Task: estimate the r2SCAN+rVV10 + harmonic transition-state theory on rescaled rev-vdW-DF2 geometries and vibrations result for C migration at Ru(0001) (toward the bulk) (C areal density 1.7 nm⁻², from the energetically preferred site in the top 2.15 Å to that 2.15–4.3 Å below the surface).
Answer: decadic logarithm of the 200 °C rate coefficient in s⁻¹ -14.7, decadic logarithm of the 300 °C rate coefficient in s⁻¹ -9.9 and decadic logarithm of the 400 °C rate coefficient in s⁻¹ -6.5

Task: estimate the ωB97M-V/SMD//B3LYP-D4 result for the scission of the Si-N bond of SiF3-NHSi(OH)3 (a Si3N4 model cluster) by HF2⁻ in aqueous solution (microsolvated by 3 extra waters, 1 mol/L etchant, associative route) (remark: this method missed its lab check; the change with temperature is unreliable; ωB97M-V's Si-N barriers are far below those from measured etch rates).
Answer: Gibbs free energy barrier at 80 °C (largest rise from the reactants or any preceding minimum) 30.6 kJ mol⁻¹ and common logarithm of the transition-state theory (TST) rate per bond per second in 1 molar etchant at 80 °C 8.3

Task: estimate the PBEsol on r2SCAN geometries result for an Pt atom occupying an Ti site in amorphous Ti42C17N41 (mean value over the sites sampled) (remark: not checked against measurements; a learned potential made the glass).
Answer: substitution energy relative to bulk Pt and bulk Ti 4.24 eV

Task: estimate the HSE06 result for N on a lattice site in silicon (Si) (charge-state-specific ground-state geometry).
Answer: (+1/0) defect level above the top of the valence band 0.48 eV, rate of change with pressure of E_T − E_V for the (+1/0) level 47 meV/GPa and linear pressure coefficient of E_CBM − ε(+1/0) -65 meV/GPa
In the lab, Si (Fd-3m) shows a defect level below the conduction band of 0.19 eV (for N, donor, off-center substitutional).

Q: What does r2SCAN+rVV10 give for one K atom on ideal, vacancy-free freestanding monolayer graphene (remark: this method missed its lab check)?
A: The E_sheet + E_free atom − E_sheet+atom at the most stable site is 1.46 eV, the saddle-point energy for permeation relative to the free atom is 14.69 eV, the energy change on moving one K atom from the bulk to its most stable site is -0.54 eV and the E_TS for penetration vs. bulk K is 15.61 eV.

Q: What does r2SCAN with semicore states give for an In atom (bonded to 6 O at 2.11 to 2.62 Å) in amorphous oxide with a metal composition of In:Ga:Zn = 2:1:1 (quenched sample no. 6, free of defects) (remark: such values missed their lab check, which had only other elements; a learned potential made the glass)?
A: The nuclear quadrupole interaction constant C_Q(¹¹⁵In) is 357 MHz.

Task: estimate the transition-state theory on CCSD(T)//PBE0-D3(BJ) with Lindemann falloff result for the gas-phase reaction Al(CH3CH(CH2)CH3)Br2 → AlHBr2 + CH3C(CH2)CH3 (remark: the same calculation in ωB97M-V missed its lab check on main-group rates).
Answer: log10 of the first-order rate constant in s⁻¹ at 300 °C under 100 Pa of N2 1.1

Q: What does optB88-vdW//rev-vdW-DF2 give for the surface step Si3H8(ads) → SiH3SiH2(ads) + SiH3(ads) on CsCl-structured RuSi(110) with mixed Ru/Si termination (remark: the same calculation in rev-vdW-DF2 missed its lab check; the barrier may be too low, as DFT didn't follow the whole path; it probably has a faster way to split)?
A: The apparent activation energy relative to the gas-phase reactant is -2.43 eV.

Task: estimate the r2SCAN+rVV10 result for a freestanding (111)-oriented HfO2 thin film 5 cation layers thick, cut from the ferroelectric orthorhombic Pca2_1 phase (top and bottom surfaces each with 1 adsorbed H2O per 45 Å² cell, polar direction c) (remark: not checked against measurements; includes the effect of the field from its faces' net charge).
Answer: excess stress per surface in the direction of the 7.11 Å cell edge (positive values tensile) 1.17 N/m, excess in-plane normal force per unit width per face perpendicular to the 7.11 Å cell edge (positive in tension) 1.42 N/m and absolute in-plane excess shear stress per surface parallel to the 7.11 Å cell edge 0.23 N/m

Q: What does HSE06 ΔSCF on r2SCAN+rVV10 geometries give for a surface O atom (bonded to H and Si, and to La of the adsorbate; level with the adsorbate-free surface's top heavy atom) beside the adsorbed product of the step La-O-H* + Hf(NMe2)4 → La-O-Hf(NMe2)3* + HNMe2 (earlier: LaCp3 binds at O-H and loses Cp as CpH, then H2O replaces the grafted group's Cp with OH, releasing CpH (twice)) on α-cristobalite SiO2(101) with 4.9 single silanols per nm² (coverage 0.61 per nm²) (remark: its lab check passed, but had no case like this; the product may have lower forms)?
A: The binding energy E_b of the oxygen 1s level with respect to the vacuum level of the surface without adsorbates (calibrated to one measured line) is 539.03 eV and the ΔE_B(O 1s) relative to the substrate line is 1.08 eV.

Q: What does HSE06 + Boltzmann transport with a constant mean free path give for hexagonal PbNb3S6 (space group P6_3/mcm, No. 193) (r2SCAN lattice parameters and atomic positions) (remark: the same calculation in r2SCAN missed its lab check; so anisotropic that a polycrystal's value can lie far from the mean; numerically unsure, as it hardly conducts in one direction)?
A: The ordinary Hall coefficient for B ∥ a and ω_cτ ≪ 1 at 295 K (R_H < 0 for electrons) is 8.79 ×10⁻¹⁰ m³/C, the low-field ordinary R_H (295 K, H ∥ c) is 16.4 ×10⁻¹⁰ m³/C and the ordinary Hall coefficient R_0 in the weak-field limit at 295 K, averaged over directions (negative for electron-like carriers) is 11.3 ×10⁻¹⁰ m³/C.

Q: What does scalar-relativistic MP2 give for a free pair of neutral rubidium and tin atoms (lowest electronic state found, relative to the separated-atom limit) (remark: not checked against measurements)?
A: The interatomic potential at 1.5 Å is 35.04 eV, the interatomic potential at 1.6 Å is 24.69 eV, the interatomic potential at 1.8 Å is 12.41 eV, the interatomic potential at 2 Å is 6.315 eV, the interatomic potential at 2.2 Å is 3.196 eV and the interatomic potential at 2.4 Å is 1.172 eV.

Q: What does HSE06 on r2SCAN+rVV10 geometries give for Sn-doped orthorhombic Pbcn HfO2 with 3.12% of cation sites doped (zero stress, one Hf31SnO64 special quasirandom structure (SQS)) (remark: not checked against measurements)?
A: The computed band gap (counting any defect levels) is 6.11 eV.

Task: estimate the r2SCAN-D4//ωB97X-D3(BJ) result for gaseous ZrF2Cl (name: chlorodifluorozirconium).
Answer: vertical ionization energy 8.12 eV

Q: What does r2SCAN+rVV10 give for wurtzite GaN containing 16.7 at.% yttrium relative to total cations (zero stress, one Ga40Y8N48 special quasirandom structure (SQS), single-domain) (remark: this method missed its lab check)?
A: The piezoelectric modulus d33 is 7.6 pm/V, the piezoelectric modulus d31 is -3.5 pm/V, the piezoelectric modulus d15 is -4.7 pm/V and the d33,f (clamped film, along c) is 4.80 pm/V.

Task: estimate the ωB97M-V//ωB97X-D3(BJ) result for the gas-phase dissociation W(NtBu)(NMe2)⁻ → W(NtBu)⁻ + NMe2 (remark: not checked against measurements; a ground state's spin is unsure).
Answer: D(0 K) 3.97 eV

Q: What does PBEsol on HSE06 geometries give for a vacancy of O next to a vacancy of Sr in tetragonal SrTiO3 (space group I4/mcm) (charge +1, spin 1/2, on the O site with 4 Sr and 2 Ti at a mean 2.49 Å, about C1 symmetry, nucleus: Ti with 6 O at 1.80 to 2.30 Å, 2.3 Å from the atom with the most spin) (remark: this charge is never the stable one; some of the distortion may be the host's own)?
A: The A_iso(⁴⁷Ti) is 0.80 MHz, the titanium-47 axial hyperfine parameter b, defined by A∥ = a + 2b is -0.30 MHz, the e²qQ/h of ⁴⁷Ti is 22.0 MHz and the spin-up minus spin-down electron count in the atom's Voronoi cell is -0.005 electrons.

Task: estimate the ωB97M-V without VV10//ωB97X-D3(BJ) result for gaseous NbCl5 (name: niobium pentachloride).
Answer: electric dipole moment 0.01 D

Q: What does HSE06 give for Zn on Si's site in Si2N2O (space group Cmc21) (charge -1, spin 1/2, about C1 symmetry)?
A: The net spin magnetization summed over all N sites is 0.93 electrons, the net spin magnetization summed over all O sites is 0.05 electrons, the net spin magnetization summed over all Si sites is 0.01 electrons and the net spin magnetization summed over all Zn sites is 0.02 electrons.

Q: What does r2SCAN+rVV10//rev-vdW-DF2 give for the reaction SiH2I2* → SiHI2* + H* on Si-terminated NbSi2(10-12) (remark: not checked against measurements; an adsorbate has partly split)?
A: The reaction energy for separately adsorbed reactants and products is -0.16 eV.

Q: What does HSE06 on r2SCAN geometries give for an O atom (bonded to 3 In and 1 Zn; 2.91 Å from the defect) at interstitial H (charge +1; as a hydroxyl; nearest metals Zn at 2.3 Å, Zn at 2.4 Å, In at 2.6 Å, Zn at 2.7 Å and Ga at 2.9 Å) in amorphous InGaZnO4 with a low mass density of 4.75 g cm⁻³ (remark: such values missed their lab check; a learned potential made the glass)?
A: The ¹⁷O QCC (C_Q) is -3.19 MHz.

Q: What does PBEsol give for antipolar o-Hf0.5Zr0.5O2 (Pbca) with Si substituted at 6.25% of the cation sites (in-plane cell vectors of the polar phase's (001) plane scaled by +3% biaxial strain, own orientation of lowest energy, one special quasi-random Hf15Zr15Si2O64 cell) (remark: not checked against measurements)?
A: The minimum pseudocubic lattice parameter is 4.870 Å, the b_pc (a_pc ≤ b_pc ≤ c_pc) is 5.168 Å and the longest pseudocubic axis is 5.441 Å.

Task: estimate the transition-state theory on rev-vdW-DF2//r2SCAN+rVV10 result for the reaction Cl* + BuSH → SBu* + HCl (BuSH = butanethiol) on (0001) face of beta-Si3N4 with a mixed termination of 6.0 Cl and 6.0 NH per square nanometre (1.50 nm² surface unit cell, gas-phase pressure of 10 Pa) (remark: this method missed its lab check on sticking probabilities).
Answer: Arrhenius activation energy referenced to the adsorbed state at 250 °C 1.77 eV, common logarithm of the forward reaction rate coefficient (per second, from the adsorbed state) at 250 °C -6.2, log10 of the backward rate constant (s⁻¹) at 250 °C -3.3 and base-10 logarithm of the reactive sticking coefficient, 250 °C -20.4

Task: estimate the r2SCAN+rVV10 result for Re substituting for Zr in an isolated β-ZrNCl monolayer (remark: a further charge may be stable).
Answer: equilibrium charge state at midgap 1 e